DFT results

[DFT-HSE06] HgZnSeTe [R3m], (11-20) surface, 8.8 Å film: ionization energy = 5.77 eV
[DFT (LDA)] Cd2SSe [P3m1], (11-20) surface, 6.3 Å film: ionization energy = 6.05 eV
[DFT (LDA)] ordered Mo0.5W0.5S2 [C2/m, no. 12], ultrathin sheet, 3 ML: ionization energy = 5.45 eV
[vdW-DF-cx] ordered GaAs0.75Sb0.25 [Cm, no. 8], (0 1 0) face, d_slab = 10.2 Å: ionization energy = 4.88 eV